First-principles data

clean Si(001)-2×1, reaction Al (adatom) + Si (top layer) → Al (top layer) + Si (adatom) (an adatom's exchange into the top layer), 2.36 nm² cell by rev-vdW-DF2//r²SCAN+rVV10 (remark: not checked against measurements; its electronic state is in doubt) → reaction energy 0.58 eV
nitrogen-vacancy–fluorine complex near the interface of Si$_{3}$N$_{4}$-capped polar GaN, 3.4 Å inside the a-Si$_{3}$N$_{4}$ layer, measured from interface 1 with the Ga-face (0001) of GaN by r²SCAN (remark: one site in one model; the same calculation in HSE06 missed its lab check) → trap energy E$_{T}$ − E$_{V}$ for the +2/0 transition, with respect to the GaN valence band 1.48 eV
IrF$_{6}$ adsorbed on C$_{2}$H$_{5}$-precovered Ir(111) with 4.8 C$_{2}$H$_{5}$ per nm², 1.03 nm² surface supercell by rev-vdW-DF2 → net adsorbate charge (Bader partitioning of the electron density) -1.48 e, adsorbate-induced work function change 1.60 eV, wavenumber of the stiffest harmonic adsorbate mode 603 cm⁻¹
alpha-quartz SiO2 (P3221), C on O's site next to S on O's site, in its lowest form at each charge by DD-r²SCAN (remark: not checked against measurements) → relaxation volume in charge state 0 13.4 Å³, strain derivative of the formation energy in charge state 0 under tensile biaxial strain in the (001) plane -27 meV/%, strain sensitivity of the defect formation energy under [100] uniaxial tensile stress, signed minimum over orientations (q = 0) -70 meV/%, rate of change of the formation energy with uniaxial-stress tensile strain along [100], q = 0, highest value over orientations 21 meV/%
amorphous InGaZnO4, O atom (bonded to 2 In and 1 Ga; 3.67 Å from the defect) at interstitial H (charge -1; as a hydroxyl; nearest metals Ga at 2.6 Å, Ga at 2.7 Å, In at 2.9 Å, Ga at 3.0 Å and Ga at 3.4 Å) by r²SCAN (remark: not checked against measurements; a learned potential made the glass; metals trap two of the electrons, and in HSE06 such forms are almost never as stable as charge +1; includes a lasting rearrangement of the glass; without the cell's charged background, about 0.2 eV higher per unit of positive charge; with the core hole its sign may differ) → initial-state contribution to the O 1s binding energy shift from the average over O atoms in the defect-free film -0.36 eV, O 1s binding energy shift without final-state effects, relative to the same atom in the absence of the defect 0.03 eV
bixbyite indium(III) oxide (Ia$\bar{3}$, #206), zinc–magnesium defect pair (ZnIn–MgIn), charge -1, spin 1/2, on the In site with 6 O at a mean 2.18 Å and the In site with 6 O at a mean 2.19 Å, about C1 symmetry, nucleus: In with 6 O at 2.14 to 2.26 Å, 2.26 Å from the atom with the most spin by HSE06 (remark: this charge is never the stable one) → NQCC of ¹¹⁵In 171 MHz, η$_{Q}$ 0.75, integrated spin magnetization in the atom's Voronoi volume -0.005 electrons, l = 0 projected spin population in the atom's PAW sphere -0.003 electrons, p-projected spin magnetization within the atom's PAW sphere -0.005 electrons, d-orbital spin population in the atom's PAW sphere -0.001 electrons
elementary step Si$_{3}$H$_{8}$* → SiH$_{3}$SiH$_{2}$* + SiH$_{3}$* on the Si-terminated C54-TiSi$_{2}$(111) slab bearing 5.9 I per nm², 1.36 nm² surface supercell by r²SCAN+rVV10//rev-vdW-DF2 (remark: not checked against measurements; it may split as it lands; the layer rearranges into a higher form than its reference, and a lower one may exist; the surface itself rearranges; the layer has a lower arrangement that the search missed) → reaction energy relative to isolated adsorbed species, without coadsorbate interactions -0.28 eV
clean GaP(001)-(2×4) mixed-dimer reconstruction, reaction H2S(g) → SH* + H* (dissociative adsorption; SH goes to the Ga atom and H to the P atom) at the two atoms of one dimer (bare Ga and bare P), 2.36 nm² surface cell by HSE06-D3(BJ)//r²SCAN+rVV10 (remark: r2SCAN+rVV10 missed its lab check on barriers) → intrinsic activation energy (adsorbed state to transition state) 0.33 eV, transition-state energy relative to the separated reactants -0.29 eV, reverse barrier 1.06 eV
second transition state in the aqueous cleavage of the Si-Sb bond of SiH2(OH)-SbH2 (a cluster model of antimony-doped silicon) by HF2⁻ with NH4⁺, 3 further explicit waters, etchant at 1 mol/L, its parts already together, associative path; at this point: Si-Sb breaks by ωB97M-V/SMD//B3LYP-D4 → WBI(Si–Sb_leaving) 0.30, q$_{IAO}$(central Si) 1.33 e, intrinsic atomic orbital (IAO) charge of the departing antimony -0.46 e
cleavage of SiCl$_{4}$* into SiCl$_{3}$* + Cl* on a δ-Ni$_{2}$Si(100) slab (cell axes b < a < c) terminated by Ni and pre-covered by 13.4 Si per nm², 1.05 nm² surface supercell by harmonic transition-state theory on rev-vdW-DF2 (remark: this method missed its lab check on clean surfaces' barriers; the saddle is mainly another motion than the bond's breaking) → lg(k$_{fwd}$/s⁻¹) at 200 °C 7.0, lg(k$_{fwd}$/s⁻¹) at 300 °C 7.9, lg(k$_{fwd}$/s⁻¹) at 400 °C 8.5, log10 of the reaction probability per gas-surface collision at 300 °C -4.4
the gas-phase reaction Cu(Me-amd)2 + H2O → Cu(OH)(Me-amd) + HMe-amd, Me-amd: N,N'-dimethylacetamidinato by transition-state theory on ωB97M-V//PBE0-D3(BJ) (remark: not checked against measurements; the saddle lies below the separated products; the reactants first form a complex; the barrier from the reactants' complex may be much higher) → base-10 logarithm of the per-molecule reaction rate in s⁻¹ at 200 °C and p(co-reactant) = 100 Pa 2.4, base-10 logarithm of the per-molecule reaction rate in s⁻¹ at 300 °C and p(co-reactant) = 100 Pa 2.5, base-10 logarithm of the per-molecule reaction rate in s⁻¹ at 400 °C and p(co-reactant) = 100 Pa 2.5
the reaction MoP* → Mo* + P* on Mo/N-terminated β-Mo2N(001) by RPBE//rev-vdW-DF2 → reaction barrier measured from the adsorbed reactant 0.56 eV
Re diffusing along the (10$\bar{1}$1)[1$\bar{2}$10] STGB of hcp Ru by PBEsol (remark: the same calculation in r2SCAN missed its lab check) → migration energy of the Re–vacancy pair on Ru sites along [1$\bar{2}$10] 2.07 eV, migration energy of the Re–vacancy pair on Ru sites along [10$\bar{1}$$\bar{2}$] 2.63 eV
bare rutile-phase TiO$_{2}$ (110) substrate, surface Ti atom (bonded to 5 O, and to O of the adsorbate; 1.3 Å below the adsorbate-free surface's top heavy atom; one of 2 alike) beside reacted HCOOH (split into CHO2 (on Ti) and H (on O)), coverage 0.87 × 10¹⁴ cm⁻² by r²SCAN on r²SCAN+rVV10 geometries (remark: other products may be lower; less sure, as electrons probably drifted into a level that the hole pulls down) → QTAIM charge of Ti in the presence of the core hole, including the hole's charge 2.12 e
4H-SiC (P63mc), Ga on Si's site next to Si on C's site, 4H polytype, charge 0, spin 1/2, on the hexagonal site of Si and the quasi-cubic site of C, about Cs symmetry, nucleus: C with 4 Si at 1.86 to 1.89 Å, 6.19 Å from the atom with the most spin, mean of 2 alike by PBEsol on HSE06 geometries (remark: a mean over unlike nuclei or directions) → ¹³C Fermi contact term a 5.66 MHz, ¹³C anisotropic hyperfine parameter b (A∥ = a + 2b) 3.56 MHz, integrated spin magnetization in the atom's Voronoi volume 0.031 electrons
PdSi (Pnma), free-standing 0.64 nm diameter [100] nanowire, 12 atoms per repeat, as Pd6Si6 by RPBE on rescaled r²SCAN geometries (remark: this method missed its lab check on elements' work functions; counted from a Fermi level inside its gap) → work function Φ 4.66 eV
the reaction HI* → H* + I* on Mo(110) precovered with 3.6 PF3 per nm², 1.12 nm² cell by optB88-vdW//rev-vdW-DF2 (remark: the same calculation in rev-vdW-DF2 missed its lab check on clean surfaces' barriers; the saddle is mainly another motion than the bond's breaking) → reaction barrier measured from the adsorbed reactant 0.04 eV, E$_{TS}$ − E(separately adsorbed products) 2.40 eV
aminated monoclinic HfO$_{2}$(001) (bridging NH$_{2}$: 3.8 nm⁻², bridging OH: 3.8 nm⁻²), surface Hf atom (bonded to 5 O and N, and to F of the adsorbate; 1.2 Å below the adsorbate-free surface's top heavy atom; one of 2 alike) beside reacted MoF6 (split into F5Mo (on O) and F (on Hf)), coverage 0.95 × 10¹⁴ cm⁻² by PBEsol ΔSCF on r²SCAN+rVV10 geometries (remark: its lab check passed, but had no case like this; the surface is metastable, as it has a lower form; other products may be lower; less sure for a transition metal in a compound) → ΔBE(Hf 4f7/2) vs. the substrate peak -0.14 eV
HfS$_{2}$ in space group P-3m1 doped to 3.1×10²⁰ cm⁻³ with Cl on the S sublattice (1.04% of sites), bulk layered structure, periodically repeated neutral impurities, r2SCAN+rVV10 lattice of the pure host, spin-orbit coupling not included by TASK on r²SCAN+rVV10 geometries (remark: the same calculation in HSE06 missed its lab check) → calculated carrier-induced bandgap shift at matched electron density (undoped host, uniform neutralising background) 0.001 eV, optical effective mass of the undoped host with the same number of electrons added in a jellium background 0.679 m_e, unscreened Drude plasma energy with the dopants replaced by jellium at the same free-electron density 0.794 eV
amorphous Ga-Zn-O with Ga:Zn = 2:1, O atom (bonded to 2 Ga and 1 Zn; 2.80 Å from the defect) at an O vacancy (charge +2; the missing O was bonded to 3 Ga and 1 Zn; nearest metals Ga at 2.4 Å, Ga at 2.4 Å, Ga at 2.5 Å, Zn at 2.7 Å and Zn at 3.0 Å) by r²SCAN (remark: such values missed their lab check; a learned potential made the glass; includes a lasting rearrangement of the glass) → ¹⁷O quadrupole coupling constant (C_Q) 7.02 MHz, asymmetry parameter η of the electric field gradient tensor 0.30
aluminum nitride, chromium atom occupying an aluminum lattice site (CrAl), charge +2, spin 1/2, about Cs symmetry, nucleus: Cr with 4 N at 1.79 to 1.81 Å, part of the defect and with the most spin by PBEsol on HSE06 geometries (remark: not checked against measurements) → ⁵³Cr quadrupole coupling constant -26.0 MHz
aqueous conversion of [CeF3(OH)(H2O)3] (pentagonal bipyramidal, singlet) to [CeF3(OH)(H2O)] (trigonal bipyramidal, singlet), balanced with H2O(l) by ωB97M-V/SMD//B3LYP-D4 with no outer waters (remark: not checked against measurements) → standard ΔG at 25 °C 5.7 kJ mol⁻¹
gas-phase ion-pair formation e⁻ + GaMe2(SiMe3) → GaMe(SiMe3)⁺ + CH3⁻ + e⁻ by CCSD(T)//ωB97X-D3(BJ) (remark: not checked against measurements) → thermodynamic threshold energy at 0 K 8.60 eV
bare Au(111), ordered monolayer of the amine C12H27N (R-NH2 → RNH2*, R = dodecyl), 5.49 molecules per nm², 2 per cell by rev-vdW-DF2 (remark: this kind of calculation missed its lab check; such tilts were far too large; without the herringbone reconstruction; not every molecule is bonded to the surface) → avg. tail tilt vs. surface normal 22 °
ceria (CeO2) (Fm-3m), Au on Ce's site by r²SCAN with HSE06 band edges (remark: such peaks were too low in GaN) → luminescence band maximum for radiative capture of an electron by the defect with charge +1 1.09 eV
gaseous RhH(Me-amd)F(CO), Me-amd: N,N'-dimethylacetamidinate by ωB97X-D3(BJ) → net dipole moment 6.06 D
Sc migration along the Ti-terminated Rh(111)/TiN(111) coincidence interface, commensurate 16:13 interface supercell, rotated 13.9°, TiN strained -0.4%/-0.4% by RPBE (remark: the same calculation in r2SCAN missed its lab check; an idealized interface; metastable, as the host can rebuild around the defect) → migration energy of the Sc–vacancy pair on Rh sites along [$\bar{1}$01] 1.69 eV, migration energy of the Sc–vacancy pair on Rh sites along [1$\bar{2}$1] 1.69 eV
the aqueous cleavage of the Si-H bond of SiH3-H by OH⁻ with N(CH3)4⁺, 3 further explicit waters, etchant at 1 mol/L, its parts already together, associative path by LC-ωPBE-D3(BJ)/SMD//B3LYP-D4 (remark: this method missed its lab check; no saddle was found, so a constrained structure stands in for it) → Gibbs energy at 25 °C of the second transition state, where the silicon–hydrogen bond breaks, referenced to infinitely separated reactants 48.9 kJ mol⁻¹
amorphous-phase La$_{2}$Si$_{2}$O$_{7}$, one He atom, at one cell's bottleneck, in a ring of 4 La and 4 O atoms, centred 1.65 Å from the nearest atom of the undisturbed glass, closest contact He to O 2.08 Å by r²SCAN+rVV10 (remark: a learned potential made the glass; bonds of the glass change) → site-to-site jump distance across the barrier 5.1 angstrom, maximum net host-atom displacement Δr$_{max}$ for the jump 0.2 angstrom, activation energy for that single hop out of the shallower well (coarser computational settings) 0.66 eV, single-jump E$_{a}$ from the more stable side (coarser settings) 0.71 eV
bare Re(0001) surface, reaction H2 → H* + H* (dissociative adsorption), surface cell area 1.05 nm² by RPBE//r²SCAN+rVV10 (remark: r2SCAN+rVV10 missed its lab check on barriers) → ΔE‡ (from the adsorbed state) 0.07 eV, transition-state energy relative to the separated reactants -0.13 eV, reverse barrier 1.05 eV
4H-SiC (P63mc) with O on 1.56% of the Si sites (7.6×10²⁰ cm⁻³), periodic array of neutral dopants, site beside 4 C (hexagonal), at the undoped r2SCAN lattice, site symmetry m, no spin-orbit coupling by LAK on r²SCAN geometries (remark: not checked against measurements; another form is close in energy, and other methods may prefer it) → calculated second-lowest minority-spin in-gap impurity band, mean energy above the VBM 2.73 eV, calculated lower edge of the second-lowest minority-spin impurity band in the band gap relative to the VBM 2.66 eV, calculated second-lowest minority-spin in-gap impurity band, top above E$_{VBM}$ 2.88 eV, fractional occupancy of the second-lowest impurity band in the band gap, minority spin 0.0 %, share of the second-lowest minority-spin impurity band in the gap residing on O 10 %, contribution of the neighbors of O to the second-lowest minority-spin impurity band in the gap 50 %
amorphous In-Ga-Zn oxide (In:Ga:Zn = 2:1:3), O atom (bonded to 2 In and 1 Zn; 3.81 Å from the defect) at an O vacancy holding one H (charge +1; as H on metal; the missing O was bonded to 4 In; nearest metals In at 2.1 Å, In at 2.2 Å, In at 2.4 Å, In at 2.7 Å and Zn at 3.0 Å) by r²SCAN (remark: such values missed their lab check; a learned potential made the glass) → ¹⁷O quadrupole coupling constant (C_Q) 4.66 MHz, asymmetry parameter η of the electric field gradient tensor 0.45